Calculated properties

- CaMn2AsO4 (C2): r2SCAN+U spacing between the uppermost valence band and the next one of like spin 0.13 eV
- MnAuBr4 (P-1, No. 2): r2SCAN+U+rVV10 maximum sphere-projected spin moment 4.42 μ_B
- LaIrAl4 (Cmcm, No. 63): r2SCAN unsigned quadrupole coupling constant (QCC) of Ir 178 MHz, highest NQR transition frequency for Ir 91.1 MHz
- I-42d ZnSnSb2(100) on F-43m GaSb(100), fit 2: r2SCAN+rVV10 with HSE06 band edges (remark: not checked against measurements) VBO (ZnSnSb2 relative to GaSb) 0.06 eV, CBO (ZnSnSb2 relative to GaSb) -0.19 eV
- SrHg2O2Cl2 (P21/c, No. 14), Hg antisite on the Sr site, equilibrated with the crystal's decomposition phases: r2SCAN with HSE06 band edges defect formation enthalpy with the Fermi energy at midgap 1.02 eV
- Ba2Au6AlSi (Immm, No. 71): r2SCAN asymmetry parameter of the electric field gradient at Si 0.01
- Y2Pd5Pt (Pbam, No. 55): r2SCAN Vzz(Pt) -19.7 ×10²¹ V/m², asymmetry parameter of the electric field gradient at Pt 0.01
- MgOs3B4 (Cmcm, No. 63), electron carriers: HSE06 + spin-orbit coupling thermopower S with 1e+18 carriers/cm³ at 900 K -2 uV/K, thermopower S with 1e+19 carriers/cm³ at 900 K -2 uV/K, thermopower S with 1e+20 carriers/cm³ at 900 K -2 uV/K
- BaSi6N8 (Imm2): r2SCAN (remark: signs depend on the cell's orientation) ionic part of the EO coefficient r33 -0.16 pm/V
- Ca3CuRhO6 (C2/c, No. 15), rhodium 3d core state, reference: rhodium, in space group 225: r2SCAN binding energy relative to the valence band maximum 307.91 eV, binding energy shift ΔEB 0.71 eV, final-state screening contribution to the chemical shift 0.02 eV
- MnNi4Zn (C2/m): r2SCAN + spin-orbit coupling magnetocrystalline anisotropy coefficient 0.64 MJ/m³, magnetocrystalline anisotropy (MCA) 0.090 meV per magnetic atom, anisotropy field 1.7 T, magnetic hardness parameter κ 0.95, upper bound on (BH)_max 174 kJ/m³
- Sr2NiRh (Amm2): r2SCAN + spin-orbit coupling μ_orb of Rh (spins ∥ a) 0.027 μ_B, Rh orbital magnetic moment (spin quantization axis along b) 0.021 μ_B